dissociation step *Al(CH$_3$)$_3$Cl → *Al(CH$_3$)$_2$Cl + *CH$_3$ on the (111) facet of Rh by harmonic transition-state theory on optB88-vdW//rev-vdW-DF2 (remark: the same calculation in rev-vdW-DF2 missed its lab check on barriers; an earlier saddle may be higher) → log10 of the reverse reaction rate per site in s⁻¹ at unit coverages and 300 °C 4.1
the reaction Ir(EtCp)(chd)* → Ir(cyclo[C(CHCH3)CHCHCHCH])(chd)* + H* on Ir(111), chd: 1,3-cyclohexadiene by harmonic transition-state theory on RPBE//rev-vdW-DF2 → log10 of the reverse reaction rate per site in s⁻¹ at unit coverages and 300 °C -4.1, log10 of the reactive sticking coefficient at 300 °C -15.8
MoO$_2$Br$_2$* dissociation to MoO$_2$Br* + Br* over the hexagonal MoSi$_2$(10$\bar{1}$1) surface with Si termination by harmonic transition-state theory on RPBE//rev-vdW-DF2 (remark: the surface itself rearranges) → log10 of the reverse reaction rate per site in s⁻¹ at unit coverages and 300 °C 8.3
elementary step Si$_2$H$_6$* → SiH$_3$SiH$_2$* + H* on Si-covered Ru(0001) with 11.8 preadsorbed Si atoms per nm², 1.02 nm² cell by harmonic transition-state theory on rev-vdW-DF2 (remark: this method missed its lab check on clean surfaces' barriers; the surface itself rearranges; the layer rearranges into a lower form than its reference; the layer has a lower arrangement that the search missed) → log10 of the reverse reaction rate per site in s⁻¹ at unit coverages and 300 °C -2.0
reaction of adsorbed H$_2$O with adsorbed Cl to form adsorbed HCl and adsorbed OH on the Al-terminated (110) facet of Al$_3$Ta by harmonic transition-state theory on optB88-vdW//rev-vdW-DF2 (remark: the same calculation in rev-vdW-DF2 missed its lab check on barriers) → log10 of the reverse reaction rate per site in s⁻¹ at unit coverages and 300 °C 11.3
the reaction SiH4* → SiH3* + H* on Si-terminated C54-TiSi2(111) precovered with 7.3 Cl per nm², 1.36 nm² cell by harmonic transition-state theory on rev-vdW-DF2 (remark: this method missed its lab check on clean surfaces' barriers; the surface itself rearranges; the layer rearranges into a lower form than its reference; an adsorbed state may be short-lived; the layer has a lower arrangement that the search missed; counts from the reactant's rearranged layer; the top may be too high, as its layer is in a higher form than the reactant's; may include a further rebuilding of the surface) → log10 of the reverse reaction rate per site in s⁻¹ at unit coverages and 300 °C 3.3
Al(CH$_3$)$_2$(a) + MoF$_6$(a) → Al(CH$_3$)$_2$F(a) + MoF$_5$(a) on a Mo(110) surface by harmonic transition-state theory on optB88-vdW//rev-vdW-DF2 (remark: the same calculation in rev-vdW-DF2 missed its lab check on barriers; a pose with a barely broken bond is lower; only an estimate, as no saddle converged) → log10 of the reverse reaction rate per site in s⁻¹ at unit coverages and 300 °C -5.0
surface reaction Al(CH$_3$)$_3$* + IrF$_6$* ⟶ Al(CH$_3$)$_3$F* + IrF$_5$* on the Al/Ir-terminated IrAl(110) slab by harmonic transition-state theory on r2SCAN+rVV10//rev-vdW-DF2 (remark: the same calculation in rev-vdW-DF2 missed its lab check on barriers; the barrier may be far too high, as the path may not begin at the reactant's lowest pose; only an estimate, as no saddle converged) → log10 of the reverse reaction rate per site in s⁻¹ at unit coverages and 300 °C -15.7